At the HSE06 level, a (10-10) slab of titanium cobalt germanide (Ti₂Co₃Ge) (P6₃/mmc) (4.2 Å thick film) shows an electronic density of states near the Fermi level (within about 0.2 eV) of 0.581 states/eV per atom. At the r2SCAN+SOC level, CaIrInGa₂Al (Pmma) shows a calculated bandgap of 0.00 eV.